First-principles data

| crystal | symmetry | system | functional | density of electronic states g(E) within roughly 0.2 eV on either side of the Fermi level [states/eV per atom] |
|---|---|---|---|---|
| Al2AsSb | R-3m | (010) surface, 5.7 Å film | BEEF-vdW | 0.720 |